Computed values

crystal	case	method	remark	segregation energy relative to the equivalent site in bulk CuAl2 (negative if bound), most stable site [eV]
Mo substituting for Cu at the Σ5 (310)[001] symmetric tilt grain boundary in θ-CuAl2	number of solute atoms per unit GB area = 1.1 nm⁻²	PBEsol	not checked against measurements; may include another fault beside the boundary; a lower, rearranged form isn't counted	0.03